Computed values

According to r2SCAN ΔSCF on r2SCAN+rVV10 geometries, a C atom (bonded to 2 H and 2 C; C-C 1.52 to 1.53 Å) of intact adsorbed BuPO3H2 on amorphous Al2O3 with a surface OH density of 7.2 nm⁻² (coverage 0.45 per nm²) (remark: its lab check passed, but had no case like this; one small patch, and a learned potential made the glass; the surface is metastable, as it has a lower form) has an EB(C 1s) (adsorbate-free surface E_vac = 0, calibrated to one experimental line) of 290.03 eV.